DFT results

Within HSE06 on r2SCAN geometries, a Ga atom (bonded to 4 O at 1.83 to 1.90 Å) in amorphous In-Ga-Zn oxide (In:Ga:Zn = 3:1:1) (defect-free, quenched sample 4) (remark: such values missed their lab check; a learned potential made the glass; the sign means little, as η is near 1) is found to have a quadrupole coupling C_Q of ⁷¹Ga of -13.5 MHz. the bcc Mo(110) / 1 atomic plane of rock-salt TiN(001) / bcc Mo(110) junction (bottom-up layer order, 7:5:7 surface meshes in the common cell, largest strain 2.6%, in-plane misorientation of close-packed rows 9° between layers 1 and 2 and 9° between layers 2 and 3) was studied in GGA-PBEsol (remark: the same calculation in r2SCAN missed its lab check; an idealized interface; a layer is distorted or partly rebuilt), where its work of adhesion (between the TiN and the upper Mo) equals 3.17 J/m². The reaction HF(g) → F(surface) + 1/2 H2(g) on F/Si(100), coverage 3.4 F nm⁻², adsorbed on the clean p(2×2) buckled-dimer reconstruction (simulation cell with a 1.18 nm² cross-section parallel to the surface) was studied in rev-vdW-DF2//r2SCAN+rVV10 (remark: r2SCAN+rVV10 missed its lab check on metals), where its mean reaction energy (from zero up to this coverage) equals -1.88 eV. Substitutional Mg on the Al sublattice at an anti-phase boundary on (111) in Al₃Sc (Pm-3m, no. 221) (shift vector (1/2)[1-10], taking its bulk site as zero) was studied in PBEsol on rescaled r2SCAN geometries (VASP) (remark: not checked against measurements), where its site energy (1.1 Å from the fault's middle, beside 8 Al and 4 Sc) equals 0.085 eV and its site energy (1.1 Å from the fault's middle, beside 9 Al and 3 Sc) equals -0.256 eV. initially bare W(110), after adsorbing 1.2 H per nm² (0.85 nm² cell) was studied in RPBE//r2SCAN+rVV10 (remark: r2SCAN+rVV10 missed its lab check on level shifts), where its work function equals 4.62 eV and its change in work function from the unmodified surface equals -0.02 eV. Substitutional Sn on the Si site in α-quartz SiO₂ (charge -1, spin 1/2, about C1 symmetry, nucleus: Sn with 4 O at 1.98 to 2.07 Å, part of the defect and with the most spin) was studied in r2SCAN on HSE06 geometries (remark: a lower, rearranged state exists; the isotropic part lacks core polarization), where its isotropic ¹¹⁹Sn hyperfine coupling a equals -15487 MHz and its axial ¹¹⁹Sn hyperfine coupling b (A∥ = a + 2b) equals -171 MHz. the fcc Cu(111) / Pd3Si-terminated Fe2P-type Pd2Si(0001) junction (sequence from the lowest layer up, 7:1 near-coincidence of surface cells, strains within 1.7%, 10° rotation between one crystal's close-packed rows and the next's) was studied in GGA-PBEsol (remark: the same calculation in r2SCAN missed its lab check; an idealized interface), where its work of adhesion (between the lower Cu and the upper Pd2Si) equals 2.61 J/m². A surface Ru atom (bonded to H and 9 Ru; level with the adsorbate-free surface's top heavy atom; one of 3 alike) beside reacted HCl (split into Cl (on Ru) and H (on Ru)) on bare (0001)-oriented ruthenium surface (θ = 0.99 nm⁻²) was studied in r2SCAN ΔSCF on r2SCAN+rVV10 geometries (remark: other products may be lower), where its core-level Ru 3d5/2 binding energy (from the Fermi level, calibrated to one measured line) equals 279.68 eV, its core-level Ru 3d5/2 binding-energy shift (relative to the substrate's own line) equals -0.31 eV, its initial-state part of the Ru 3d5/2 shift (relative to the substrate's own line) equals -0.24 eV and its final-state (screening) part of the Ru 3d5/2 shift (relative to the substrate's own line) equals -0.07 eV. Within RPBE//rev-vdW-DF2, HI adsorbed on CoAl(110) exposing both Al and Co atoms (remark: the same calculation in rev-vdW-DF2 missed its lab check) is found to have an adsorption energy (negative if bound) of -0.14 eV. Within rev-vdW-DF2, Ru(C₆H₆)* → Ru* + C₆H₆* on the Al-terminated (100) surface of RuAl (remark: this method puts whole depositions too far uphill) is found to have a reaction energy (each species adsorbed separately) of 1.19 eV. Within HSE, a Si dangling bond (backed by three Si, a centre of the Pb family) near the interface of HfO₂/SiO₂/Si(110) (interface 1 (SiO₂ on the upper Si(110) face), 0.8 Å into the Si) (remark: one site in one model; this method failed its lab check) is found to have a transition level above valence band of Si (0/-1) of 0.90 eV, a transition level below conduction band of Si (0/-1) of 0.23 eV, a transition level above valence band of amorphous SiO2 (0/-1) of 4.44 eV, a transition level below conduction band of amorphous SiO2 (0/-1) of 3.03 eV, a transition level above valence band of amorphous HfO2 (0/-1) of 3.75 eV and a transition level below conduction band of amorphous HfO2 (0/-1) of 1.80 eV. Within GGA-PBEsol, chlorine substituted for molybdenum at the (103)[010] symmetrical tilt grain boundary in C11b-structured MoSi₂ (solute concentration at the boundary of 1 atom/0.99 nm²) (remark: not checked against measurements) is found to have a segregation energy from a substitutional site in bulk MoSi2 (negative if bound) (most stable site) of -0.96 eV. Within scalar-relativistic r2SCAN, a two-atom system of uncharged He and Ta in free space (lowest-energy state found, with respect to the isolated atoms) (remark: not checked against measurements) is found to have an interaction energy (0.1 Å apart) of 9053.9 eV, an interaction energy (0.125 Å apart) of 6197.4 eV, an interaction energy (0.15 Å apart) of 4438.7 eV, an interaction energy (0.2 Å apart) of 2464.8 eV, an interaction energy (0.25 Å apart) of 1491.1 eV and an interaction energy (0.3 Å apart) of 969.8 eV. gaseous TiCl2(NH2)2 was studied in PBE0-D3(BJ), where its Ti-Cl distance (centre to ligand) equals 2.210 Å, its Ti-N distance (centre to ligand) equals 1.857 Å, its intrinsic atomic orbital charge on the central Ti equals 1.32 e and its Bader charge on the central Ti equals 2.13 e. Within r2SCAN+rVV10, a C atom (in C13H17Hf; bonded to 3 C and Hf; one of 2 alike) of the adsorbed product of the step O-H* + Hf(MeCp)2Me(OMe) → O-Hf(MeCp)2Me* + MeOH on surface-hydroxylated m-HfO₂(-111) (2.3 OH_t and 2.3 OH_br per nm²) (θ = 0.76 nm⁻²) (remark: the product may have lower forms) is found to have a shortest bond length C-C of 1.41 Å, a longest bond length C-C of 1.49 Å, a bond length C-Hf of 2.61 Å and a height above the adsorbate-free surface's top heavy atom of 2.1 Å. a two-atom system of uncharged K and Sn in free space (lowest-energy state found, classical scattering from the repulsive branch, as a function of c.m. collision energy) was studied in scalar-relativistic Hartree-Fock (remark: not checked against measurements), where its momentum-transfer cross section (at 100 eV) equals 4.80 Å², its momentum-transfer cross section (at 300 eV) equals 2.76 Å², its momentum-transfer cross section (at 1000 eV) equals 1.41 Å² and its momentum-transfer cross section (at 3000 eV) equals 0.695 Å². the gas-phase reaction Cd(OtBu)2 → Cd(OH)(OtBu) + Me2C=CH2 was studied in transition-state theory on ωB97M(2)//PBE0-D3(BJ) (remark: not checked against measurements), where its log10 of the high-pressure rate constant in s⁻¹ (200 °C) equals -13.6, its log10 of the high-pressure rate constant in s⁻¹ (300 °C) equals -8.7 and its log10 of the high-pressure rate constant in s⁻¹ (400 °C) equals -5.2. Within r²SCAN, amorphous indium gallium oxide (In:Ga = 1:2 in atomic ratio) with interstitial oxygen (site that at defect charge 0 hosts a peroxo group, with two O–Ga bonds of 1.90 and 2.05 Å from one O and two of 1.97 and 2.01 Å from the other) (remark: a learned potential made the glass; not checked against measurements, and a related check on crystals missed; one site in one model; includes a lasting rearrangement of the glass) is found to have a transition level above valence band (0/-2) of 0.86 eV. wurtzite-type AlN substituted with zinc on 6.25% of the cation sites and compensating nitrogen vacancies on 2.08% of the nitrogen sites (0 GPa, Al₄₅Zn₃N₄₇ quasirandom supercell, single configuration) was studied in HSE, where its longitudinal sound speed along c at open circuit equals 10.55 km/s. AlCl₃/Mo(110), clean surface (non-dissociative adsorption, θ = 0.89 nm⁻²) was studied in rev-vdW-DF2 (remark: at best metastable, as a reacted form is lower in r2SCAN+rVV10), where its shortest bond from adsorbate Al to surface Mo equals 2.60 Å. the gas-phase reaction CoCp2 + Si(OH)4 → Co(OSi(OH)3)Cp + CpH (second reactant: a molecular model of a silanol, in a model with no Si-H; surface modeled: silica) was studied in ωB97X-D3(BJ), where its Co-C distance (reacting bond in the first reactant) equals 2.08 Å, its Co-C Mayer bond order (reacting bond in the first reactant) equals 2.18, its Hirshfeld charge on the Co in the first reactant equals 0.12 e, its H-O distance (reacting bond in the second reactant) equals 0.96 Å and its H-O Mayer bond order (reacting bond in the second reactant) equals 0.94. the reaction Ta((CH3)3CN)(N(CH3)2)2N* → Ta((CH3)3CN)(N(CH3)2)2* + N* on N-terminated ε-TaN(10-11) was studied in r2SCAN+rVV10//rev-vdW-DF2 (remark: the same calculation in rev-vdW-DF2 missed its lab check; no saddle was found on the path), where its energy of the proposed path's top above the adsorbed reactant equals 0.60 eV. Within ωB97M-V/C-PCM//B3LYP-D4, the aqueous cleavage of the Si-Si bond of SiH(OH)-Si on an edge of a ten-atom cage cut from silicon and capped with H, as on a (100) face (a cluster model of silicon) by HF (3 further explicit waters, etchant at 1 mol/L, associative path) (remark: this method missed its lab check) is found to have a Gibbs energy of the reactant complex relative to the separated reactants (25 °C) of 21.3 kJ/mol, a Gibbs energy of the first intermediate relative to the separated reactants (adduct, 25 °C) of 67.1 kJ/mol, a Gibbs energy of the second transition state relative to the separated reactants (Si-Si breaks, 25 °C) of 80.0 kJ/mol, a Gibbs energy of the second intermediate relative to the separated reactants (with the bond broken and a new group on the center, 25 °C) of 70.1 kJ/mol, a Gibbs energy of the third transition state relative to the separated reactants (2 H transfers, 25 °C) of 69.5 kJ/mol and a Gibbs energy of the product complex relative to the separated reactants (25 °C) of -68.3 kJ/mol. gaseous Si2H5Cl (name: chlorodisilane) was studied in r2SCAN-D4//ωB97X-D3(BJ) (remark: not checked against measurements), where its anion vertical detachment energy equals 1.84 eV.